Computed values

We ran CHGNet 0.3.0 (machine-learned potential) on BaCu3O4 (space group Cmmm) (+4.5% uniaxial strain along [001]) and found that its minimum optical phonon frequency ω_min at the Γ point (imaginary modes negative) is -43.22 cm-1.
We ran evGW0@r2SCAN on rhombohedral Cd₃SnS₃Te (space group R3m, no. 160) and found that its theoretical minimum direct band gap is 2.527 eV.
We ran PET-OMAD-S (machine-learned potential) on tetragonal MgNb₂Ir₃ (space group P4/mmm, no. 123) (remark: without LO-TO splitting) and found that its top zone-centre optical mode is 311 cm-1.
When MgVFe4 (space group F-43m) is calculated with PBEsol (remark: doubtful), the density of electronic states g(E) within roughly 0.2 eV on either side of the Fermi level is 0.801 states/eV per atom, the DOS spin polarization near EF is -3.29 %, the polycrystalline shear modulus in the Voigt-Reuss-Hill approximation is 94.86 GPa, the E_VRH is 238.2 GPa, the elastic constant C11 is 265.1 GPa and the elastic constant C12 is 110.8 GPa.
When cubic HfZrCo₄ (space group F4̄3m, no. 216) is calculated with r2SCAN, the density of electronic states g(E) within roughly 0.2 eV on either side of the Fermi level is 1.266 states/eV per atom.
When orthorhombic PtGe₂ (space group Pnnm, no. 58) is calculated with PBEsol, the bulk resistivity at room temperature is 25 μΩ·cm. In the lab, it shows a resistivity of 28.2 μΩ cm.
We ran r2SCAN on tetragonal ZnSnBi₂ (space group I4̄2d, no. 122) (uniaxially strained by -1.5% along [001]) and found that its mean lateral strain ε_lat is 0.546 %.
We ran SevenNet-0 (machine-learned potential) on monoclinic Na₂Cu₂ZrO₄ (space group C2/m, no. 12) and found that its polycrystalline shear modulus in the Voigt-Reuss-Hill approximation is 24.15 GPa, its E_VRH is 65.60 GPa, its Hill-averaged Poisson ratio is 0.358, its vL (polycrystal) is 4.934 km/s, its S-wave velocity of the polycrystalline material is 2.318 km/s and its Debye temperature from elastic constants is 326.4 K.
When tungstenite (WS₂) (space group P6₃/mmc, no. 194) (shear strain of +1.12% between the [112̄0] and [0001] directions) is calculated with r2SCAN+D3(BJ), the theoretical energy band gap is 1.1 eV. In experiments on unstrained WS2 (P63/mmc), the band gap is 1.4 eV (indirect, bulk).
When D03 Mn₃Si (uniaxially strained by -3.6% along [001]) is calculated with vdW-DF-cx, the density of electronic states g(E) within roughly 0.2 eV on either side of the Fermi level is 1.125 states/eV per atom, the mean Fermi velocity ⟨vF⟩ is 1.749 10⁵ m/s, the DOS spin polarization near EF is 56.19 % and the maximum spin magnetic moment on a single atom is 2.024 Bohr magnetons. As measured, unstrained Mn3Si (Heusler type, Fm-3m) has an ordered moment of 0.2 μB (for Mn, Mn II site, approximate).
We ran WC on VB2 (space group R-3m) and found that its density of electronic states g(E) within roughly 0.2 eV on either side of the Fermi level is 0.199 states/eV per atom.
When NbW2Mo (space group F-43m) is calculated with r2SCAN, the unit-cell edge length a is 6.382 Å, the mass density is 14.22 g/cm3 and the ⟨dNN⟩ is 2.764 Å.
When chalcopyrite ZnSiP2 (space group I-42d) is calculated with PBEsol on HSE06 bands+SOC, the direction-averaged μe at 300 K is 601.1 cm² V⁻¹ s⁻¹, the basal-plane electron mobility at 300 K is 765.1 cm² V⁻¹ s⁻¹, the electron mobility μe in the c direction at 300 K is 273.2 cm² V⁻¹ s⁻¹, the μn (∥ strain plane, avg., 300 K) is 765.1 cm² V⁻¹ s⁻¹ and the μe at 300 K (⊥ strained plane) is 273.2 cm² V⁻¹ s⁻¹. Experimentally, ZnSiP2 (I-42d) has an electron mobility of 100 cm²/(V s) (chalcopyrite) and an electron mobility of 100 cm²/(V s) (n-type, 1e17-1e18 cm-3).
We ran HISS+SOC on orthorhombic La₂SeS₃ (space group Imm2, no. 44) and found that its theoretical energy band gap is 2.9 eV.
We ran rev-vdW-DF2 on beta-SrCN₂ and found that its theoretical energy band gap is 3.0 eV.
We ran SevenNet-0 (machine-learned potential) on BaNiCu2 (space group R-3m) and found that its volume is 21 A^3/atom.
When orthorhombic SnSi₅ (space group Imm2, no. 44) (uniaxially strained by -1.5% along [001]) is calculated with GFN1-xTB (tight binding), the strain energy is 1.267 meV atom⁻¹ and the σ (uniaxial, tension positive) is -1.148 GPa.
When monoclinic YInSb₂S₈ (space group C2/m, no. 12) is calculated with rVV10, the polycrystalline shear modulus in the Voigt-Reuss-Hill approximation is 16.72 GPa, the E_VRH is 43.29 GPa, the highest zone-center phonon frequency of the computed cell is 303.0 cm-1, the ΔH_mix relative to InSbS₄ (P2/m) and YSbS₄ (P2/m) is 11.10 meV atom⁻¹ and the Hill-averaged Poisson ratio is 0.295.
When tetragonal Mn₂Fe₂Ni (space group I4mm, no. 107) (uniaxially strained by +1% along [001]) is calculated with MEAM (force field), the minimum optical phonon frequency ω_min at the Γ point (imaginary modes negative) is 91.23 cm-1.
We ran HSE06 on monoclinic BaSr₃Zn₂As₂Sb₂ (space group Pm, no. 6) and found that its mass density is 4.735 g/cm3, its ⟨dNN⟩ is 2.716 Å, its unit-cell edge length a is 7.778 Å, its cell length b is 4.514 Å, its unit-cell parameter c is 9.628 Å and its β (conventional cell) is 106.5 °.
When orthorhombic HgInNO (space group Pmc2₁, no. 26) is calculated with r2SCAN+rVV10, the theoretical energy band gap is 0.0 eV.
We ran r2SCAN on MgCdSe2 (space group Pmn21) (remark: without LO-TO splitting) and found that its top zone-centre optical mode is 278 cm-1.
We ran r2SCAN+D3(BJ)-ATM on rhombohedral BeMg₃S₃Se (space group R3m, no. 160) and found that its theoretical minimum direct band gap is 3.351 eV.
We ran rVV10 on monoclinic CdHg₃SSe₂Te (space group Cm, no. 8) (remark: doubtful: it includes the strain energy of another functional's geometry) and found that its formation energy is -0.2 eV/atom.